DFT results

| Crystal | Case | Theory | Remark | Vertical level above valence band of amorphous ZrO2 (charge +1 to +2) [eV] | Relaxation energy after the vertical transition (charge +1 to +2) [eV] | Mass-weighted displacement ΔQ between the charge states (+2/+1) [amu^½ Å] |
|---|---|---|---|---|---|---|
| an O vacancy near the interface of amorphous ZrO2 on amorphous Al2O3 | 3.0 Å into the amorphous Al2O3 from interface 1, at a site bonded to 3 Al | HSE06 | one site in one model; a metastable level; the glass itself may hold the carrier; not converged with the cell's size; a lower structure may be missing; this method missed its lab check; includes rebonding | 1.95 | 2.84 | 10.4 |
| O vacancy in the vicinity of the a-SiO2/a-ZrO2 interface | at a depth of 0.3 Å in amorphous ZrO2 from interface 1, with 1 Si and 1 Zr nearest neighbors | HSE06 | one site in one model; a metastable level; a lower structure may be missing; this method missed its lab check; includes rebonding | -0.02 | 4.15 | 11.4 |